DFT (r2SCAN) run on AlBSb₂ (space group #31) finished: lowest optical phonon frequency at Γ (imaginary shown as negative) = 41.69 1/cm
PET-OMat-S (machine-learned potential) run on NiSr₂O₃ (space group #71) finished: volume per atom = 15 Å³/atom
r2SCAN+D3(BJ)-ATM run on VZnCaO₄ (space group #74) finished: volume per atom = 12 Å³/atom
hybrid DFT (HSE06) run on Ga2Se2Te (space group I41md), +4.5% biaxial strain in the (100) plane finished: calculated VBM–CBM gap = 2.1 eV